DFT results

intermetallic PdNi<sub>4</sub>, (110) surface slab, slab thickness ca. 8 Å, Miller indices {210} in the underlying cubic lattice, Co substitution at the outermost Ni positions by DFT-PBEsol -> work function 4.4 eV
Ta<sub>2</sub>Nb<sub>3</sub>C<sub>4</sub> (tantalum niobium carbide) (C2/m, no. 12), neutral Nb<sub>Ta</sub>, 27-site supercell, all Δμ = 0 relative to the elemental phases by DFT-r2SCAN -> formation enthalpy 0.0 eV
Sc4GeS3 (I4/mmm), (100) surface, 13.1 Å film by DFT-HSE06 -> electronic density of states near the Fermi level (within about 0.2 eV) 0.327 states/eV per atom
Cs<sub>2</sub>V<sub>5</sub>O<sub>13</sub> (cesium vanadium oxide) (I4mm, no. 107), neutral v<sub>Cs</sub>, supercell of 40 atoms by DFT (LDA) -> net spin magnetization integrated over the cell 1 Bohr magnetons, largest atomic spin magnetic moment 0.323 Bohr magnetons
NbMoSe<sub>4</sub> (niobium molybdenum selenide) (R3m, no. 160), neutral Nb<sub>Mo</sub>, supercell of 24 atoms by rev-vdW-DF2 -> electronic density of states near the Fermi level (within about 0.4 eV) 0.564 states/eV per atom
tetradymite-type Sb<sub>2</sub>SeTe<sub>2</sub> (R-3m, no. 166), S<sub>Se</sub>, 1 in every 13 substituted by r²SCAN+D3(BJ) -> substitution energy E<sub>sub</sub> 0.0 eV
intermetallic SrNiAl<sub>2</sub> (Cmcm, no. 63), (110) surface, d<sub>slab</sub> = 7.7 Å by DFT-HSE06 (remark: doubtful: it includes the strain energy of another functional's geometry) -> surface energy 1.1 J/m²
KI (potassium iodide) (Fm-3m, no. 225) by DFT-PBEsol -> computed band gap 3.9 eV; vs experiment: band gap = 6.2 eV (B1 (NaCl-type))